Calculations on TiSiC2 (No. 115) (+2% equibiaxial strain in (110), other strain components zero) with GGA-PBEsol yield a ⟨dNN⟩ of 1.962 Å, a minimum first-shell coordination distance d_min of Si of 1.935 Å and a largest Si–ligand distance in the first coordination shell of 1.935 Å.
Calculations on TiFe (Pm-3m) (on the lattice of TiRu) with GGA-PBEsol yield a ⟨dNN⟩ of 2.637 Å and an average of the 8 shortest interatomic distances from the Fe site of 2.637 Å.
With GGA-PBEsol, we obtain for CoCuAl2 (Fm-3m) (on the lattice of RhCuAl2) a ⟨dNN⟩ of 2.571 Å and an average of the 8 shortest interatomic distances from the Co site of 2.571 Å.
Calculations on ordered Sc0.75Ga0.25N (No. 166) (keeping the Sc3InN4 lattice) with GGA-PBEsol yield a ⟨dNN⟩ of 2.252 Å and an average of the 6 shortest interatomic distances from the Ga site of 2.217 Å.
With GGA-PBEsol, we obtain for WCdBa2O6 (No. 225) (keeping the Ba2MgWO6 lattice) a ⟨dNN⟩ of 2.108 Å and an average of the 6 shortest interatomic distances from the Cd site of 2.147 Å.
Calculations on Al3Cu2 (No. 164) (+2% equibiaxial strain in (0001), other strain components zero) with GGA-PBEsol yield a ⟨dNN⟩ of 2.470 Å, a minimum first-shell coordination distance d_min of Al of 2.453 Å and a largest Al–ligand distance in the first coordination shell of 2.982 Å.
With GGA-PBEsol, we obtain for wurtzite gallium nitride (No. 186) (+1.5% equibiaxial strain in (0001), other strain components zero) a ⟨dNN⟩ of 1.965 Å, a minimum first-shell coordination distance d_min of N of 1.965 Å and a largest N–ligand distance in the first coordination shell of 1.968 Å.
With GGA-PBEsol, we obtain for VC2 (No. 191) (keeping the VB2 lattice) a ⟨dNN⟩ of 1.908 Å and an average of the 3 shortest interatomic distances from the C site of 1.722 Å.
With GGA-PBEsol, we obtain for Al2Lu (No. 227) (keeping the YAl2 lattice) a ⟨dNN⟩ of 2.919 Å and an average of the 16 shortest interatomic distances from the Lu site of 3.273 Å.
With GGA-PBEsol, we obtain for MoSi2-type PdTi2 (+1.5% equibiaxial strain in (001), other strain components zero) a ⟨dNN⟩ of 2.736 Å, a minimum first-shell coordination distance d_min of Pd of 2.736 Å and a largest Pd–ligand distance in the first coordination shell of 2.736 Å.
Calculations on ZrSiC2 (No. 160) (keeping the TiSiC2 lattice) with GGA-PBEsol yield a ⟨dNN⟩ of 1.888 Å and an average of the 4 shortest interatomic distances from the Zr site of 2.061 Å.
Calculations on ordered Ta0.5Nb0.5Al (No. 225) (keeping the TaNbMo2 lattice) with GGA-PBEsol yield a ⟨dNN⟩ of 2.767 Å and an average of the 8 shortest interatomic distances from the Al site of 2.767 Å.